Calculated properties

We ran a mean-field microkinetic model on rev-vdW-DF2 (worse than guessing on published processes) on thermal ALD of Al3Ti on Al-terminated Al3Ti(110) using TiCl4 followed by AlH3(N(CH3)3) (doses: 10 Pa for 2 s then 100 Pa for 10 s, with 5 s purges) (remark: this model missed its lab check; some by-products' volatility is assumed; saturation is unsure, as dense layers rebuild the surface; the cycles deposit an excess of the co-reactant's metal, off the film's composition, with solid AlN favoured; the amount may depend on the film's assumed reach; the co-reactant alone keeps depositing its own metal; not yet steady) and found that its net growth per cycle (GPC) of Al at 300 °C is 73000 atoms/nm² and its net growth per cycle (GPC) of Ti at 300 °C is 9.4 atoms/nm².